{"compound": "Y4CN", "space_group": "Imma", "system": "(110) surface, 5.0 Å film", "method": "DFT-LDA", "remark": "doubtful: it includes the strain energy of another functional's geometry", "surface energy per unit area [J m-2]": 1.20}
{"compound": "Ge4Se7O", "space_group": "P1", "method": "LAK", "remark": "doubtful: it includes the strain energy of another functional's geometry", "heat of formation [eV atom⁻¹]": -0.38}
{"compound": "La2Rh2Au", "space_group": "P4/mbm", "system": "neutral La_Au, 30-atom host supercell", "method": "GGA-PBEsol", "electronic DOS in a window of about ±0.4 eV centered on the Fermi energy [states/eV per atom]": 0.615}
{"compound": "SnGe3O8", "space_group": "P2/m", "system": "neutral V_Ge (site 1 of 2), 48-atom host supercell", "method": "revPBE0", "remark": "doubtful", "theoretical width of the largest electronic gap close to E_F [eV]": 1.084}